Crystal & Symmetry & System & Method & Volume per atom [A^3/atom] \\
\hline
orthorhombic AlNbW & Imm2 & under an applied pressure of 16 GPa & DFT (PBE) & 15.5 \\